compound & space group & case & theory & remark & result \\
\hline
BCl₂* dissociation to BCl* + Cl* at the (110) surface of molybdenum & - & - & r2SCAN+rVV10//rev-vdW-DF2 & not checked against measurements & reaction energy with each species adsorbed separately -1.24 eV \\
diamond-cubic germanium & - & interstitial lithium, charge +1, defect conc. 1E20 cm-3, w/o free-carrier scattering & PBEsol (partly with r2SCAN force constants) + T-matrix and Boltzmann transport & the same calculation in r2SCAN missed its lab check on dopants that give free carriers; the host's gap nearly or wholly closes in this functional & lattice thermal conductivity (T = 300 K, boundary mean free path Λb = 20 nm) 6.51 W m⁻¹ K⁻¹; lattice thermal conductivity (T = 300 K, boundary mean free path Λb = 100 nm) 13.8 W m⁻¹ K⁻¹; lattice thermal conductivity (T = 300 K, boundary mean free path Λb = 1000 nm) 26.2 W m⁻¹ K⁻¹ \\
amorphous Al₂O₃ surface with an OH density of 7.2 nm⁻² & - & reaction OH* + ethanedithiol → C2H5S2* + H2O (ethanedithiol = 1,2-ethanedithiol), 1.11 nm² periodic slab model & HSE06-D3(BJ)//r2SCAN+rVV10 & not checked against measurements; one patch of a glass that a learned potential made; the slab has a lower form & adsorbed-product state energy with respect to the isolated reactants -0.87 eV; overall reaction energy, separated reactants to separated products -0.39 eV; desorption energy E_des of the gas-phase product 0.48 eV \\
the gas-phase dissociative electron attachment e⁻ + PCl2(NEtMe) → PCl(NEtMe)⁻ + Cl & - & - & r2SCAN-D4//ωB97X-D3(BJ) & not checked against measurements & 0 K thermochemical limit for the reaction 2.35 eV \\
bixbyite indium oxide & Ia-3 & substitutional rhodium on the indium site, charge 0, on the In site with 6 O at 2.18 Å, atom: O with 1 Rh at 2.08 Å and 3 In at 2.16 to 2.22 Å, 2.1 Å from the defect & r2SCAN meta-GGA & - & O Bader charge q (ground state) -1.18 e; change in O Bader charge relative to the perfect crystal 0.11 e \\
bare Cu(111) & - & reaction Ta(NMe2)5 → Ta(NMe2)4* + NMe2* (Ta(NMe2)5 = pentakis(dimethylamido)tantalum) at a full inhibitor layer of butanethiol (bound by BuSH → C4H9S* + ½ H2; 6.1 per nm²), 1.48 nm² cell & r2SCAN+rVV10 & not checked against measurements; a higher saddle may lie on the way; a surface atom is drawn up, over an unknown barrier; from a constrained structure, not a true saddle & transition-state energy relative to the separated reactants 2.98 eV; reaction barrier from the adsorbed state 3.48 eV; ΔETS, inhibited minus uninhibited surface, each at its best site 3.08 eV \\
rutile-type TiO₂ with 2 Al and 2 Sb substituted on the Ti sublattice per 8-formula-unit cell & - & lowest arrangement found, stress-free, space group Cmmm, the ideal rutile cell's axes a ≤ b & DFT (PBEsol) & the same calculation in r2SCAN+rVV10 missed its lab check; undoped rutile TiO2 comes out much too soft & soft TO mode frequency for E ∥ a 197 1/cm; frequency of the b-polarised soft phonon 197 1/cm; ω_soft (E ∥ c) 118 1/cm; fractional soft-mode contribution to ε_ion along a 0.16; proportion of the ionic dielectric response along b arising from the soft phonon 0.16; ratio of the soft-mode dielectric strength to the ionic permittivity along c 0.77 \\
Si(100)-(2×1), with one OH and one H on each dimer, and every OH on the same side of the row & - & C atom (in C9H24HfN3; bonded to 2 H, N and C; one of 3 alike) of the adsorbed product of the step O-H* + Hf(NEtMe)4 → O-Hf(NEtMe)3* + HNEtMe, coverage 0.85 per nm² & HSE06 ΔSCF on r2SCAN+rVV10 geometries & its lab check passed, but had no case like this; the product may have lower forms & BE(C 1s) relative to E_vac of the surface prior to adsorption (single-line experimental calibration) 290.11 eV \\
molybdenum phosphide (MoP) & P-6m2 & free-standing [10-10] NW (diameter 0.44 nm), 6 atoms/cell, cell formula Mo₃P₃ & r2SCAN meta-GGA & not checked against measurements; partly reconstructed from the ideal cut; magnetic here, unlike the bulk, perhaps spuriously & formation energy per atom relative to the parent bulk crystal at 0 K 1.720 eV atom⁻¹; (E − E_bulk)/A at 0 K (A the nominal surface area) 2.12 J/m2 \\
alpha-quartz silica & P3₂21 & complex of interstitial hydrogen and interstitial hydrogen, charge -1, spin 1/2, about C2 symmetry, nucleus: O with 2 Si at 1.58 to 1.73 Å, 2.23 Å from the atom with the most spin, mean of 2 alike & r2SCAN on HSE06 geometries & this charge is never the stable one; in a test radical the isotropic part was over 25% off the all-electron value & ¹⁷O isotropic hyperfine coupling constant 0.82 MHz; axial component of the ¹⁷O hyperfine tensor, (A∥ − A_iso)/2 -5.57 MHz \\
tricarbonyl(1,3-cyclohexadiene)ruthenium adsorbed on bare monoclinic WO3(001) & - & molecular adsorption, coverage 0.92 nm⁻² & r2SCAN+rVV10 & - & deformation energy of the surface 0.10 eV; ΔE_def of the adsorbate 0.03 eV; interaction energy (E_int) of the distorted fragments, adsorbate and surface -1.12 eV; nonlocal dispersion contribution to the adsorption energy -0.52 eV \\
N-substituted ZrSi₂(021) (Si-terminated, one Si → N, site depth 5.6 Å) & - & axes c < a < b & RPBE on rescaled rev-vdW-DF2 geometries & the same calculation in rev-vdW-DF2 missed its lab check on pure metals & formation energy of substitutional N at the Si site relative to NH₃(g) − 3/2 H₂(g) and Si(s) 2.72 eV \\
90° ferroelectric domain wall lying in the (101) plane of Pca2_1 Zr₀.₇₅Hf₀.₂₅O₂ in the head-to-tail configuration & - & a twin that exchanges a and c, by the operation (c,-b,a), cations ordered with one Hf in each 12-atom cell & r2SCAN+rVV10 & - & average bond length of Hf in the domain interior 2.145 angstrom; average bond length of Zr in the domain interior 2.160 angstrom; mean bond length of Zr at the wall 2.169 angstrom; mean bond length of Hf at the wall 2.136 angstrom; mean Hf bond length at the transition state for domain-wall motion 2.183 angstrom; mean Zr bond length at the transition state for domain-wall motion 2.168 angstrom \\
the Σ35 (513)[11-2] symmetric tilt grain boundary in fcc Ir & - & - & LAK + Landauer transport & the same calculation in r2SCAN missed its lab check & resistance-area product 0.534 fΩ m²; average probability of electron reflection 51.6 %; Landauer conductance per unit area 0.9672 ×10¹⁵ S/m² \\
AlMe3 adsorbed on bare Ni(111) & - & coverage 1.20 per nm², intact & vdW-DF2 & the same calculation in r2SCAN+rVV10 missed its lab check; at best metastable, as a reacted form is lower in r2SCAN+rVV10 & adsorption energy relative to ½ Al2Me6 -0.35 eV \\
AlAs & F-43m & coherent twin boundary on (111), a rotation twin, under 3% tensile strain along the plane's normal, counting the work against that constant stress, repeated every 34 Å & HSE06 on r2SCAN geometries & not checked against measurements; a shift away from the gap comes only from the repetition & calculated narrowing of the energy gap Eg -0.042 eV; valence band edge shift with respect to the perfect crystal 0.012 eV; CBM shift relative to the perfect crystal 0.053 eV \\
gaseous Ni(NH2)2 & - & name: diamidonickel & B2GP-PLYP-D3(BJ)//ωB97X-D3(BJ) & not checked against measurements; spin-contaminated; a structure keeps a stray imaginary mode & adiabatic electron affinity 1.05 eV; vertical detachment energy of the anion 1.05 eV \\
gaseous LaF3 & - & name: lanthanum trifluoride & ωB97X-D3(BJ) & - & net Hirshfeld charge on the La atom 1.21 e; Hirshfeld charge q(F) per atom -0.40 e \\
amorphous In-Ga oxide (In:Ga = 1:5) & - & O atom (bonded to 3 Ga at 1.84 to 1.98 Å) (the 2nd highest in coupling of 4 such), defect-free, quenched sample 1 & HSE06 on r2SCAN geometries & such values missed their lab check; a learned potential made the glass & ¹⁷O QCC (C_Q) 6.33 MHz \\
C substituting for Si at the (011) twin boundary in MnP-type NiSi & - & 3.01 solute atoms per nm² & LAK + Landauer transport & the same calculation in r2SCAN missed its lab check on pure metals' clean boundaries; may not be converged & increase in resistance-area product over the clean boundary 0.060 fΩ m²; resistance-area product 1.94 fΩ m²; average probability of electron reflection 52.1 %; Landauer conductance per unit area 0.2680 ×10¹⁵ S/m² \\
*CH₃CH(CH₃)OH → *CH₃CH(CH₂)OH + *H on PF₃*-precovered Rh(111), 3.0 PF₃* nm⁻² & - & periodic surface cell of 1.01 square nanometres & rev-vdW-DF2 & this method missed its lab check on clean surfaces' barriers; any barrier to entering the layer is left out & ETS − E(gas-phase reactant) -0.23 eV \\
bare C54 TiSi₂(001) surface & - & reaction MoO2Cl2 → MoOCl2* + O* at a full inhibitor layer of pyridine (bound by pyridine → C5H4N* + H*; 3.8 per nm²), supercell area 1.57 nm², p_gas = 10 Pa & transition-state theory on optB88-vdW//r2SCAN+rVV10 & not checked against measurements; a lower path may exist; from a constrained structure, not a true saddle; the adsorbed precursor is ionized, so this holds only at about one per cell; the product can fall back, so it assumes a further step that takes 1 s; the rate leaves out the wait in a deeper state, so may be far too fast; the slab has a lower form; the top may be a constrained point on the way into the layer; with estimated vibrations & log10 of the site-normalised net rate (s⁻¹) at 250 °C, parallel reactions not considered 3.9; log10 of the site-normalised net rate (s⁻¹) at 400 °C, parallel reactions not considered 0.2; log10 of the site-normalised net rate (s⁻¹) at 550 °C, parallel reactions not considered -2.4 \\
product complex of the gas-phase silylation Co(tmeda)Cl2 + SiH4 → Co(tmeda)(SiH3)Cl + HCl & - & quartet; tmeda: tetramethylethylenediamine & ωB97X-D3(BJ) & - & H–Cl distance (bond formed in the reaction) 1.31 angstrom; Mayer bond index of the H-Cl bond that the reaction creates 0.88 \\
bare Co(0001) & - & tricarbonyl(trimethylenemethane)ruthenium adsorbed on a full inhibitor layer of 3-hexyne (bound by hexyne → C6H9* + ½ H2; 3.4 per nm²), 1.47 nm² cell, gas at 10 Pa & transition-state theory on optB88-vdW//r2SCAN+rVV10 & not checked against measurements; with estimated vibrations & common logarithm of the fraction of sites occupied by the intact molecule at equilibrium at 250 °C, disregarding reactions -8.5 \\